Q: What does r²SCAN+U give for an O_{i} center in Ruddlesden-Popper Sr3Fe2O6?
A: The binding energy of a single interstitial O atom is 0.31 eV, the volume occupied by a single inserted O atom is 0.7 Å3, the net cell magnetic moment change ΔM for one added O atom is 0.00 μ_B and the unsigned volume change induced by one extra oxygen atom is 0.7 Å3.